Simulation summary

Calculations on an inhibitor layer of benzoic acid (bound by PhCOOH + OH* → C7H5O2* + H2O) on amorphous SiO₂ surface with an OH density of 4.1 nm⁻² (lateral cell area: 1.45 nm²) with HSE06-D3(BJ)//r²SCAN+rVV10 (remark: r2SCAN+rVV10 missed its lab check on layers' densities and losses; one patch of a glass that a learned potential made; the slab has a lower form) yield a saturation packing density, limited by available sites or by a loss of over 0.7 eV in energy gain relative to the first molecule of 3.4 molecules per nm².

Calculations on an inhibitor layer of 1,2-ethanedithiol (bound by ethanedithiol → C2H5S2* + ½ H2) on TiN(100) (clean surface) (lateral cell area: 1.78 nm²) with rev-vdW-DF2//r²SCAN+rVV10 (remark: r2SCAN+rVV10 missed its lab check on layers' densities and losses) yield a saturation packing density, limited by available sites or by a loss of over 0.9 eV in energy gain relative to the first molecule of 3.4 molecules per nm².

With r²SCAN+rVV10, we obtain for an inhibitor layer of hexamethyldisilazane (bound by SiMe3(NHSiMe3) + H* → SiC3H9* + SiC3H11N) on amorphous Al₂O₃ surface with an OH density of 7.2 nm⁻² (lateral cell area: 1.11 nm²) (remark: this method missed its lab check on layers' densities and losses; one patch of a glass that a learned potential made; the slab has a lower form; this layer may not form) a saturation packing density, limited by available sites or by a loss of over 0.5 eV in energy gain relative to the first molecule of 2.7 molecules per nm².

With rev-vdW-DF2//r²SCAN+rVV10, we obtain for an inhibitor layer of hexafluoroacetylacetone (enol) (bound by Hhfac + OH* → C5HO2F6* + H2O) on amorphous HfO₂ surface with an OH density of 6.7 nm⁻² (lateral cell area: 1.19 nm²) (remark: r2SCAN+rVV10 missed its lab check on layers' densities and losses; one patch of a glass that a learned potential made) a saturation packing density, limited by available sites or by a loss of over 0.6 eV in energy gain relative to the first molecule of 2.5 molecules per nm².

Calculations on an inhibitor layer of isopropanol (bound by iPrOH → C3H7O* + ½ H2) on bare Mo(110) surface (lateral cell area: 1.54 nm²) with rev-vdW-DF2//r²SCAN+rVV10 (remark: r2SCAN+rVV10 missed its lab check on layers' densities and losses; the full layer's count is a toss-up) yield a saturation packing density, limited by available sites or by a loss of over 1.3 eV in energy gain relative to the first molecule of 3.9 molecules per nm².

With r²SCAN+rVV10, we obtain for an inhibitor layer of p-toluidine (bound by toluidine → C7H8N* + ½ H2) on bare Ru(0001) (1.57 nm² cell) (remark: this method missed its lab check on layers' densities and losses) a saturation packing density, limited by available sites or by a loss of over 2.0 eV in energy gain relative to the first molecule of 1.9 molecules per nm².

Calculations on an inhibitor layer of (dimethylamino)trimethylsilane (bound by SiMe3(NMe2) → SiC3H9* + C2H6N*) on clean C54-TiSi₂(001) (lateral cell area: 1.57 nm²) with rev-vdW-DF2//r²SCAN+rVV10 (remark: r2SCAN+rVV10 missed its lab check on layers' densities and losses; its electronic state is in doubt; the slab has a lower form) yield a saturation packing density, limited by available sites or by a loss of over 0.5 eV in energy gain relative to the first molecule of 1.3 molecules per nm².

With ωB97M-V//r²SCAN+rVV10, we obtain for an inhibitor layer of ethanethiol (bound by EtSH + NH2* → C2H5S* + NH3) on amorphous Si3N4 with 4.3 NH2 and 4.3 NH per nm² (1.16 nm² cell) (remark: r2SCAN+rVV10 missed its lab check on layers' densities and losses; one patch of a glass that a learned potential made; the slab has a lower form; this layer may not form) a saturation packing density, limited by available sites or by a loss of over 0.6 eV in energy gain relative to the first molecule of 3.4 molecules per nm².

With r²SCAN+rVV10, we obtain for an inhibitor layer of hexamethyldisilazane (bound by SiMe3(NHSiMe3) → Si2C6H18N* + ½ H2) on bare W(110) surface (lateral cell area: 1.48 nm²) (remark: this method missed its lab check on layers' densities and losses; a molecule has in effect broken) a saturation packing density, limited by available sites or by a loss of over 0.9 eV in energy gain relative to the first molecule of 2.0 molecules per nm².

With r²SCAN+rVV10, we obtain for an inhibitor layer of (diethylamino)trimethylsilane (bound by SiMe3(NEt2) → SiC7H18N* + ½ H2) on bare Cu(111) surface (lateral cell area: 1.48 nm²) (remark: this method missed its lab check on layers' densities and losses; the full layer is unfavourable at 200 °C and 100 Pa; this layer may not form) a saturation packing density, limited by available sites or by a loss of over 0.5 eV in energy gain relative to the first molecule of 1.3 molecules per nm².